| crystal | system | theory | remark | result |
|---|---|---|---|---|
| bare SnO2(110) in the rutile structure | ordered monolayer of the phosphonic acid C8H19O3P (R-PO(OH)2 → RPO3H* + H*, R = octyl, H* on a surface anion) | rev-vdW-DF2 | this kind of calculation missed its lab check; sensitive to the slab's thickness; at one density or more, not every molecule is bonded to the surface; at one density or more, a proton has passed between the heads, so the equation gives their average form; at one density or more, protons moved, so the layer isn't quite the equation's product | most stable coverage by energy per molecule (among 2.33, 3.11 and 4.66) 2.33 molecules/nm² |
| clean Ir(111) | ordered monolayer of the alkyne C12H5F17 (R-C≡CH → RCC* + ½ H2, R = 1H,1H,2H,2H-perfluorodecyl) | BEEF-vdW on rev-vdW-DF2 geometries | this kind of calculation missed its lab check | most stable coverage by energy per molecule (among 2.24, 2.62 and 3.14) 2.62 molecules/nm² |